Computed values

Ca-Mg-Pt-Ga compound Ca2MgPt2Ga3 (Cm, monoclinic) by r²SCAN → mean atomic volume 19.9 Å³/atom
Sr2PdPt3As4 (strontium palladium platinum arsenide) (P-4m2, tetragonal) by r²SCAN → mean atomic volume 20.0 Å³/atom
Pb4CdTe5 (lead cadmium telluride) (I4/mmm, tetragonal) by r²SCAN+rVV10 → mean atomic volume 33.0 Å³/atom
Cu3RuO6 (copper ruthenium oxide) (R-3, rhombohedral) by r²SCAN → mean atomic volume 10.1 Å³/atom